DFT results

GGA-PBEsol predicts that Pt2Pb5 in R-3m (on the lattice of Pt2Sn5) has a theoretical band gap of 0.00 eV.

PBEsol+DMFT predicts that Al2CuO4 spinel (under an applied pressure of 3 GPa) has a theoretical band gap of 4.80 eV.

sX-LDA gives rock-salt ZnO in Fm-3m (+0.75% strain applied along the [001] axis) a theoretical band gap of 2.97 eV. In experiments on unstrained ZnO (wurtzite, P63mc), the band gap is 3.37 eV (bulk).

r²SCAN gives monoclinic Pt3ZrGe4 in Pm a theoretical band gap of 0.00 eV.

GLLB-SC predicts that triclinic CdMg2CaTe3Se in P1 has a theoretical band gap of 1.80 eV.

DFT-LDA predicts that TaCo in Pm-3m (-3% biaxial strain in the (001) plane) (remark: not the ground state) has a theoretical band gap of 0.00 eV.

HISS gives tetragonal PtRh2Sc3 in P4/mmm a theoretical band gap of 0.00 eV.

r²SCAN predicts that tetragonal CuNiZr4 in I422 has a theoretical band gap of 0.00 eV.

GGA-PBEsol predicts that CoNiPd2 in P-6m2 has a theoretical band gap of 0.00 eV.

r²SCAN gives tetragonal Cu2Ag2Co in I4/mmm (-1% biaxial strain parallel to (001)) a theoretical band gap of 0.00 eV.

HSE predicts that monoclinic Zn3MgS2TeSe in Pm has a theoretical band gap of 2.13 eV.

LAK predicts that rhombohedral Hg3Cd2S5 in R3m (+2.4% strain applied along the [1-100] axis) has a theoretical band gap of 0.51 eV.

HISS predicts that tetragonal Mn3Co in P4/nmm has a theoretical band gap of 0.00 eV.

HSE06+D3(BJ) predicts that C8H4I2O2 in C2/c has a theoretical band gap of 4.37 eV.

HSE06+D3 predicts that C3H3N7O3 in P-1 (+1.6% biaxial strain in the (100) plane) has a theoretical band gap of 4.45 eV.

GGA-PBEsol gives HgCd3S4 in R3m a theoretical band gap of 0.43 eV.

rev-vdW-DF2 predicts that trigonal Re2TaS4Se2 in P3m1 has a theoretical band gap of 0.00 eV.

HSE predicts that ZnZr4In5 in P4/mmm has a theoretical band gap of 0.00 eV.

r2SCAN0 gives monoclinic Hg4CdZnS2Se4 in Cm a theoretical band gap of 1.41 eV.

TASK gives tetragonal NbLi3O4 in I4/mmm a theoretical band gap of 2.07 eV.

HSE gives rhombohedral SnGe4S3Te2 in R3m (+2.4% biaxial strain parallel to (0001)) a theoretical band gap of 0.87 eV.

HSE06+D3(BJ) gives trigonal GaInSTe in P3m1 a theoretical band gap of 0.26 eV.

mBEEF gives triclinic C34H20F4O2 in P-1 (under an applied pressure of 1.5 GPa) a theoretical band gap of 1.15 eV.

HSE06@PBE gives HgMgS2 in R3m a theoretical band gap of 1.71 eV.